First-principles data

[DFT (PBEsol)] BaCo2B2 in I4/mmm: formation enthalpy = -0.29 eV/atom
[DFT (PBEsol)] (11-20)-oriented Pt2Pd7 surface in P-31m, 7.1 Å film: vacuum work function = 5.25 eV